Calculated properties

compound	space group	method	remark	E_form [eV per atom]
Hf3Se4Te2	P-3m1	LAK	doubtful: it includes the strain energy of another functional's geometry	-1.22